DFT results

β-silicon nitride, pair made of a Hf-on-Si substitution and a Si-on-N antisite, q = +3, 3-fold coordinated N site, host N–Si bond lengths 1.73–1.74 Å | DFT (r2SCAN) (remark: the vacancy's electrons may be shared out unevenly) | Bader charge of Si (mean over 2 atoms 2.0 Å from the defect's centre) 2.10 e | Bader charge of N (mean over 4 atoms 2.5 Å from the defect's centre) -2.27 e | Bader charge of Si (one atom 2.7 Å from the defect's centre) 3.04 e | Bader charge of Si (one atom 3.0 Å from the defect's centre) 3.06 e | Bader charge of N (mean over 2 atoms 3.1 Å from the defect's centre) -2.31 e | Bader charge of N (mean over 2 atoms 3.3 Å from the defect's centre) -2.29 e
wet-etch step in which H3PO4 in water breaks the Si-O bond of the SiO2 cluster model SiF3-OSi(OH)3, associative pathway, 6 additional explicit waters, etchant concentration 1 mol/L | ωB97M-V/C-PCM//B3LYP-D4 (remark: this method missed its lab check) | Gibbs energy of the fourth transition state relative to the separated reactants (Si-O breaks and H transfer, 25 °C) 53.9 kJ/mol | Gibbs energy of the product complex relative to the separated reactants (25 °C) 38.4 kJ/mol
Si vacancy near the heterointerface of Si0.5Ge0.5 coherently grown on Si(001), 7.5 Å into the Si from interface 1, at a site bonded to 4 Si | hybrid DFT (HSE06) (remark: one site in one model; this method missed its lab check) | isotropic Si-29 hyperfine coupling of the atom with the most spin (charge state +1) -287.7 MHz
surface reaction Ru(CO)5(ads) → Ru(CO)4(ads) + CO(ads) on NH-covered Ru(0001) (7.5 NH per nm²), periodic surface cell of 1.59 square nanometres | r²SCAN+rVV10//rev-vdW-DF2 (remark: the same calculation in rev-vdW-DF2 missed its lab check on clean surfaces' barriers; the layer has a lower arrangement that the search missed; any barrier to entering the layer is left out) | energy of the transition state relative to the gas-phase reactant -4.90 eV
the reaction H2O* + I* → HI* + OH* on Co/Si-terminated CoSi2(110) | RPBE//rev-vdW-DF2 (remark: not checked against measurements) | reaction energy (each species adsorbed separately) 0.51 eV
magnesium (Mg) (P63/mmc, hexagonal), cleavage fracture on (11-20) planes, interlayer spacing 1.59 Å at the cleavage plane | PBEsol on rescaled r²SCAN geometries (remark: not checked against measurements) | relaxed work of separation (both faces together, in the 1×1 cell) 1.642 J/m² | rigid work of separation (both faces together, unrelaxed) 1.658 J/m² | peak traction (in rigid separation, estimated at r2SCAN's peak opening) 7.60 GPa
zircon-type hafnium silicate, Cu-on-Hf substitution, charge -1, spin 1, about C2v symmetry, nucleus: Hf with 8 O at 2.12 to 2.29 Å, 3.45 Å from the atom with the most spin, mean of 2 alike | hybrid DFT (HSE06) (remark: hardly checked against measurements for such a metal; the isotropic part lacks core polarization) | isotropic ¹⁷⁷Hf hyperfine coupling a -3.64 MHz | axial ¹⁷⁷Hf hyperfine coupling b (A∥ = a + 2b) 0.18 MHz
CH3C(CH2)NCHCH surface species on NiSi(010) with Ni and Si in the outermost layer (axis lengths b < a < c) | optB88-vdW//rev-vdW-DF2 (remark: the same calculation in rev-vdW-DF2 missed its lab check) | formation energy (against CH4(g), NH3(g) and H2(g)) 3.71 eV